germanium (Ge), indium-carbon pair (In(Ge)–C(Ge)), at the measured lattice, charge -1, atom: Ge with 1 C at 2.05 Å and 3 Ge at 2.48 to 2.51 Å, 2.1 Å from the defect by r²SCAN → net Bader charge on Ge in the ground state 0.37 e, Ge Bader charge variation ΔQ with respect to the perfect lattice 0.37 e